Calculated properties

crystal; symmetry; system; experiment; method; remark; WF [eV]
PdInSn2; P-3m1; (11-20) surface, 4.5 Å film; -; DFT-PBEsol; -; 4.4
WCoB; Pnma; (001) surface, 6.6 Å film; -; DFT-PBEsol; -; 4.3
Hf1 Mo2 Si6(001) slab; C222; 19.5 Å film; -; DFT-PBEsol; -; 4.3
orthorhombic platinum silicide(100) slab; -; 8.4 Å film; PtSi (Pnma): work function 4.97 eV; DFT-PBEsol; -; 5.0
Ag1 As2 Ca1 Co1(100) slab; I-4m2; 4.1 Å film; -; DFT-PBEsol; -; 4.6
Mo1 S1 Se1; -; chlorine substitutional on selenium in a sheet, 25% Cl; -; DFT-r2SCAN; doubtful; 4.0
NbFeSb; F-43m; (110) surface, 8.3 Å film; -; DFT-PBEsol; -; 4.3
C1 Mo1 N1 Zr1(11-20) slab; P3m1; 7.5 Å film; -; DFT (LDA); -; 4.0